{"compound": "hydrogen-terminated silicon (100) (2×1, one hydrogen per dimer atom) compared to amorphous SiO₂ with 4.1 OH groups per square nanometer", "system": "initial uptake of (2,4-dimethylpentadienyl)(ethylcyclopentadienyl)ruthenium with no inhibitor, precursor supplied at 10 Pa", "method": "transition-state theory on r2SCAN+rVV10 (no better than guessing on published processes)", "remark": "this method missed its lab check on sticking probabilities; first steps on ideal surfaces, not a film's selectivity; one patch of a glass that a learned potential made; the slab has a lower form; this approach missed its lab check on selectivity; uptake on SiO2 is rough", "log10 of the uptake rate on H-terminated Si over that on SiO2 (250 °C)": -7.5, "log10 of the uptake rate on H-terminated Si over that on SiO2 (350 °C)": -7.2}